Computed values

- gas-phase dissociative electron attachment e⁻ + SbMe → Sb⁻ + CH3: ωB97M-V//ωB97X-D3(BJ) (remark: not checked against measurements) minimum energy thermochemically required for the reaction at 0 K 1.05 eV
- AlH(CH3)I on Al-terminated γ-TiAl(110): optB88-vdW//rev-vdW-DF2 (remark: the same calculation in rev-vdW-DF2 missed its lab check on binding energies; some starts fell apart, so it may be short-lived) harmonic-oscillator adsorption free energy at 10 Pa, 200 °C -0.50 eV, harmonic-oscillator adsorption free energy at 10 Pa, 300 °C -0.22 eV, harmonic-oscillator adsorption free energy at 10 Pa, 400 °C 0.05 eV
- Si(100)-(2×1) passivated with one H per dimer atom (two per dimer), etch step (*Si)2(*SiH)SiF + HF(g) + NH3(g) → (*Si)2SiF2 + *SiH2 + NH3(g) (HF breaking the Si-Si dimer bond, with NH3 as the proton's relay), 1.18 nm² cell: ωB97M-V//r2SCAN+rVV10 with a CCSD(T) cluster correction (remark: not checked against measurements) coadsorption energy of the two molecules before reaction (negative = bound) -0.86 eV, reaction energy from the separated reactants to the separated products -1.57 eV, E(adsorbed products) − E(separated reactants) -1.79 eV, product desorption energy 0.21 eV
- reaction SiO* → O* + Si* on Mo/Si-terminated tetragonal MoSi2(110): optB88-vdW//rev-vdW-DF2 (remark: the same calculation in rev-vdW-DF2 missed its lab check) activation barrier relative to the adsorbed reactant 0.29 eV, transition-state level on the energy profile, with the gas-phase reactant as zero -2.04 eV
- Mo(100) slab with a single Ge-for-Mo substitution at 1.4 Å depth: BEEF-vdW on rescaled rev-vdW-DF2 geometries (remark: the same calculation in rev-vdW-DF2 missed its lab check on pure metals; run without spin, though it may be magnetic) E_sub (Ge replacing Mo, solid Ge and Mo as references) 0.43 eV, impurity segregation energy, E(this site) − E(same site type 4.6 Å deep) -0.01 eV
- gas-phase reaction Zr(OEt)4 + NH3 → Zr(NH2)(OEt)3 + EtOH: transition-state theory on r2SCAN-D4//PBE0-D3(BJ) (remark: not checked against measurements; the saddle lies below the separated products; the barrier from the reactants' complex may be much higher) log10 of the effective first-order rate constant in s⁻¹ for 100 Pa of coreactant at 200 °C -1.3, log10 of the effective first-order rate constant in s⁻¹ for 100 Pa of coreactant at 300 °C -0.6, log10 of the effective first-order rate constant in s⁻¹ for 100 Pa of coreactant at 400 °C -0.2
- GaEt3 adsorbed on bare Si0.5Ge0.5(100), with buckled dimers (p(2×2)), coverage 0.82 per nm², intact: r2SCAN+rVV10 (remark: one random arrangement of the alloy; at best metastable, as a reacted form is lower in r2SCAN+rVV10) adsorption-induced deformation energy of the surface 0.14 eV, adsorbate contribution to the deformation energy 0.52 eV, interaction energy of the strained adsorbate and surface in the distortion/interaction analysis -1.91 eV, nonlocal correlation contribution to the adsorption energy (dispersion) -0.51 eV
- cubic indium oxide, F_i center, charge 0, spin 1/2, about C1 symmetry, nucleus: In with 6 O at 2.11 to 2.24 Å, 4.64 Å from the atom with the most spin: r2SCAN on HSE06 geometries quadrupolar coupling constant CQ of ¹¹⁵In 107 MHz, Voronoi atomic spin population ρ 0.001 electrons
- HCOO adsorbed on the MeCp-precovered Ir(111) surface (1.9 MeCp/nm²), 1.61 nm² cell: RPBE//rev-vdW-DF2 (remark: the same calculation in rev-vdW-DF2 missed its lab check on clean surfaces; the clean surface's cell may differ in width) ΔΔE_ads vs. clean surface (positive = weaker binding) 0.22 eV
- amorphous indium gallium zinc oxide with an atomic ratio of In:Ga:Zn = 2:1:1, O atom (bonded to 3 In; 3.80 Å from the defect) at an O vacancy (charge +2; the missing O was bonded to 3 In and 1 Zn; nearest metals In at 2.2 Å, In at 2.2 Å, In at 2.4 Å, Zn at 2.9 Å and In at 3.6 Å): r2SCAN meta-GGA (remark: not checked against measurements; a learned potential made the glass; includes a lasting rearrangement of the glass; without the cell's charged background, about 0.2 eV higher per unit of positive charge; with the core hole its sign may differ) initial-state O 1s core-level binding energy shift relative to the O average in the defect-free film -0.02 eV, O 1s binding energy shift in the initial-state approximation, relative to the same atom without the defect 0.31 eV
- H adatom on Ru(0001) already carrying 10.1 O atoms/nm², 1.59 nm² cell: optB88-vdW//rev-vdW-DF2 (remark: the same calculation in rev-vdW-DF2 missed its lab check on clean surfaces; the clean surface's cell may differ in width) ΔΔE_ads vs. clean surface (positive = weaker binding) 0.31 eV
- IrSi (Pnma), O trapped at a vacancy of Ir, O next to 2 Si and 1 Ir, including the vacancy's formation, O taken from H2O with release of H2, removed Ir referred to the pure element: RPBE on rescaled r2SCAN geometries (remark: not checked against measurements) E_sol (no ZPE) 2.33 eV, E_sol incl. r2SCAN ZPE 2.13 eV
- magnesium oxide (Fm-3m), in shear on (111) along [1-10], other stresses relaxed: r2SCAN meta-GGA (remark: past the first instability in r2SCAN) min. phonon freq. (17.5% shear strain, small-supercell q-points, excl. Γ acoustic modes, imaginary if < 0) -3.00 THz, min. phonon freq. (21% shear strain, small-supercell q-points, excl. Γ acoustic modes, imaginary if < 0) -5.06 THz, min. phonon freq. (24.5% shear strain, small-supercell q-points, excl. Γ acoustic modes, imaginary if < 0) -6.12 THz
- SiHCl(ads) → SiCl(ads) + H(ads) on the Co(0001) surface: optB88-vdW//rev-vdW-DF2 (remark: not checked against measurements) reaction energy with each species adsorbed separately -0.55 eV
- gas-phase electron-impact dissociative ionization CoF4 + e⁻ → F⁺ + CoF3 + 2e⁻: B2GP-PLYP-D3(BJ)//ωB97X-D3(BJ) (remark: not checked against measurements) minimum energy thermochemically required for the reaction at 0 K 19.10 eV
- amorphous indium gallium zinc oxide with an atomic ratio of In:Ga:Zn = 3:2:1, Ga atom (bonded to 4 O; 3.85 Å from the defect) at interstitial H (charge +1; as a hydroxyl; nearest metals In at 2.6 Å, Ga at 2.6 Å, In at 2.8 Å, In at 3.1 Å and In at 3.1 Å): LAK on r2SCAN geometries (remark: such values missed their lab check; a learned potential made the glass; includes a lasting rearrangement of the glass) C_Q(⁷¹Ga) 32.1 MHz